Co4ZrHf2Si4 in No. 71, Si_Co× center, periodic cell with 33 atoms
functional: SOGGA
density of states within about 0.4 eV of the Fermi energy: 0.564 states/eV per atom

GaInAl2N4 in No. 82
functional: vdW-DF3-opt1
volume per atom: 11.9 Å^3/atom

Li4Ba2As3P in Amm2
functional: GGA-PBEsol
ΔEf: -0.86 eV per atom

Sn3PtSr3 in No. 2
functional: optB88-vdW
density of states within about 0.4 eV of the Fermi energy: 0.452 states/eV per atom